diamond cubic Si (space group Fd-3m), Ge on Si's site next to interstitial Si, charge +1, spin 1/2, about Cs symmetry, nucleus: Si with 6 Si at 2.41 to 2.53 Å, part of the defect and with the most spin | hybrid DFT (HSE06) (remark: this charge is never the stable one) | Voronoi spin population of the atom 0.246 electrons | spin-up minus spin-down s occupation in the atom's PAW sphere 0.010 electrons | l = 1 component of the spin population in the atom's PAW sphere 0.087 electrons | integrated d spin density inside the atomic PAW sphere 0.006 electrons